DFT results

Q: What does HSE06 hybrid DFT give for the tin(IV) selenide (0001) surface (R-3m, #166) (outermost layer Se, subsurface Sn, from the bulk band edges)?
A: The electron affinity is 5.52 eV.
In the lab, SnSe2 (P-3m1) shows an electron affinity of 5.18 eV (n-type).

Task: estimate the HSE06 hybrid DFT result for the (010) surface of Ag2CdSiSe2S2 (Fmm2) (ending in half a plane of Ag over Se, from the bulk band edges).
Answer: electron affinity 4.67 eV

Q: What does HSE06 hybrid DFT give for the (10-10) surface of MnSe (P63mc) (ending in MnSe over MnSe, from the bulk band edges)?
A: The electron affinity is 3.54 eV.

Task: estimate the HSE06 hybrid DFT result for the NaBC6H3F5 (100) surface (P2_1, #4) (outermost layer HF, subsurface F, from the bulk band edges).
Answer: electron affinity 1.71 eV

Q: What does HSE06 hybrid DFT give for the (010) surface of NaCaMn2(HPO4)2(PO4) (C2/c) (ending in half a plane of H4O4 over Na, from the bulk band edges)?
A: The electron affinity is 1.28 eV.

Q: What does HSE06 hybrid DFT give for the NbO4Zr (010) surface (C2/m, #12) (outermost layer NbO4Zr, subsurface NbO4Zr, from the bulk band edges)?
A: The electron affinity is 3.40 eV.

Q: What does r2SCAN meta-GGA give for the Cu7LaO12 (100) surface (Im-3, #204) (outermost layer half a plane of O, subsurface 2 O and 4 Cu, from the bulk band edges)?
A: The electron affinity is 6.13 eV.

Q: What does HSE06 hybrid DFT give for the GeO4V (310) surface (I4_1md, #109) (outermost layer 2 O, subsurface 2 O, GeV and 2 O, from the bulk band edges)?
A: The electron affinity is 5.37 eV.

Q: What does r2SCAN meta-GGA give for the As4Ga2SiZn (101) surface (I-42m, #121) (outermost layer half a plane of Zn, subsurface As, from the bulk band edges)?
A: The electron affinity is 3.69 eV.

Q: What does HSE06 hybrid DFT give for the H12K2N6Sn (0001) surface (R-3, #148) (outermost layer K, subsurface 3 H, from the bulk band edges)?
A: The electron affinity is 1.12 eV.

Q: What does HSE06 hybrid DFT give for the double perovskite tricalcium tungstate (010) surface (outermost layer O, subsurface O and CaO, from the bulk band edges)?
A: The electron affinity is 2.66 eV.

Task: estimate the r2SCAN+U result for the MgMnO6Y2 (110) surface (C2/m, #12) (outermost layer half a plane of Mg, subsurface O, from the bulk band edges).
Answer: electron affinity 1.82 eV

Q: What does HSE06 hybrid DFT give for the strontium thiogallate (011) surface (Cccm, #66) (outermost layer 2 S, subsurface Ga, from the bulk band edges)?
A: The electron affinity is 3.21 eV.

Task: estimate the HSE06 hybrid DFT result for the thallium antimony telluride (0001) surface (R-3m, #166) (outermost layer half a plane of Tl, subsurface Te, from the bulk band edges).
Answer: electron affinity 3.38 eV

Q: What does r2SCAN+rVV10 give for the (10-2) surface of beta-V2O5 (P21/m) (ending in half a plane of O over O (out of VO), O, V, V (out of VO), half a plane of O and O, from the bulk band edges)?
A: The electron affinity is 7.38 eV.
In experiments on V2O5 (Pmmn), the electron affinity is 6.46 eV.

Task: estimate the r2SCAN+rVV10 result for the BiFS2Sr (001) surface (P4/nmm, #129) (outermost layer S, subsurface Bi, from the bulk band edges).
Answer: electron affinity 4.33 eV